In experiments on LaGaO3 (orthorhombic perovskite, Pnma), the band gap is 4.4 eV. At the GW (G0W0 from r2SCAN) level, LaGaO3 (I4/mcm) shows a calculated E_g of 5.3 eV.
According to r²SCAN, Ga40Mo8C (R-3) has a calculated E_g of 0.0 eV.
At the r²SCAN level, Pt3Sc5 (P4/ncc) shows a Sc 3d electron count per atom (filled states) of 1.8, a DOS-weighted average of E − E_F over occupied Sc 3d states of -2.20 eV, a Pt 5d electron count per atom (filled states) of 9.0 and a DOS-weighted average of E − E_F over occupied Pt 5d states of -3.96 eV.
At the r²SCAN level, Cu2La2Si3 (Cmcm) shows a lightness (L*) of 77, an a* of 0.00, a b* of 2 and a C* value in CIELAB color space of 2.